Computed values

Task: estimate the HSE06 result for a neutral Zn-on-Br antisite in RbZn2BO3Br2 (R32) (36-atom cell).
Answer: mean outward relaxation of the nearest neighbours around the defect -0.014 Å and largest displacement of a host atom 0.486 Å

Task: estimate the HSE06 result for a neutral O vacancy (site 2 of 4) in Ba2MnAs2O8 (P-1) (26-atom cell).
Answer: mean outward relaxation of the nearest neighbours around the defect -0.157 Å and largest displacement of a host atom 0.431 Å

Q: What does r²SCAN give for a neutral C vacancy in Zr4InC2Se (P-6m2) (32-atom cell)?
A: The mean outward relaxation of the nearest neighbours around the defect is 0.084 Å and the largest displacement of a host atom is 0.095 Å.

Q: What does r²SCAN give for a neutral Ge vacancy (site 8 of 8) in Sn3Ge8Si (Cm) (36-atom cell)?
A: The mean outward relaxation of the nearest neighbours around the defect is -0.502 Å and the largest displacement of a host atom is 2.103 Å.

Task: estimate the r2SCAN+D3(BJ) result for a neutral C vacancy in HgC4N2H4Br2 (C2/m) (26-atom cell) (remark: doubtful: the result may have an error that comes from the set-up or the analysis).
Answer: mean outward relaxation of the nearest neighbours around the defect -1.035 Å

Task: estimate the r²SCAN result for a neutral Mg-on-Cu antisite in MgCuSb (Cmc21) (24-atom cell).
Answer: mean outward relaxation of the nearest neighbours around the defect 0.118 Å and largest displacement of a host atom 0.182 Å

Q: What does r²SCAN give for a neutral Mg-on-Sc antisite in MgScAu2 (P63/mmc) (32-atom cell)?
A: The mean outward relaxation of the nearest neighbours around the defect is 0.016 Å and the largest displacement of a host atom is 0.028 Å.

Task: estimate the r²SCAN result for a neutral N vacancy in Mn2AuN (R-3m) (28-atom cell).
Answer: mean outward relaxation of the nearest neighbours around the defect 0.033 Å and largest displacement of a host atom 0.037 Å

Task: estimate the PBEsol result for a neutral Al vacancy (next to 6 Al, 3 Cr and 3 Ti) in Ti3CrAl2C2 (P3m1) (32-atom cell).
Answer: mean outward relaxation of the nearest neighbours around the defect 0.008 Å and largest displacement of a host atom 0.040 Å

Task: estimate the r²SCAN result for a neutral Ni vacancy in Ba2NiGe (R3m) (28-atom cell).
Answer: mean outward relaxation of the nearest neighbours around the defect 0.246 Å and largest displacement of a host atom 0.246 Å

Q: What does r²SCAN give for a neutral Ba vacancy (14-fold site) in Ba3InSe4Cl (I4/mcm) (36-atom cell)?
A: The mean outward relaxation of the nearest neighbours around the defect is 0.090 Å and the largest displacement of a host atom is 0.262 Å.

Q: What does r²SCAN give for a neutral Pb-on-Na antisite (site 2 of 2) in Na2PbCdCl6 (R3) (30-atom cell)?
A: The mean outward relaxation of the nearest neighbours around the defect is 0.106 Å and the largest displacement of a host atom is 0.209 Å.

Q: What does r2SCAN+D3(BJ) give for a neutral Ga vacancy (site 5 of 6) in InGa3TeSe3 (P1) (32-atom cell)?
A: The mean outward relaxation of the nearest neighbours around the defect is -0.251 Å and the largest displacement of a host atom is 1.166 Å.

Task: estimate the r²SCAN result for a neutral Cu vacancy in Ca3Cu2O5 (Immm) (50-atom cell).
Answer: mean outward relaxation of the nearest neighbours around the defect 0.150 Å and largest displacement of a host atom 0.200 Å

Task: estimate the r²SCAN result for a neutral S-on-Ni antisite in NiCo2S4 (Fd-3m) (28-atom cell).
Answer: mean outward relaxation of the nearest neighbours around the defect 0.184 Å and largest displacement of a host atom 0.212 Å

Task: estimate the r²SCAN result for a neutral Pt vacancy (10-fold site) in LaPt3Sn (P4mm) (30-atom cell).
Answer: mean outward relaxation of the nearest neighbours around the defect -0.052 Å and largest displacement of a host atom 0.297 Å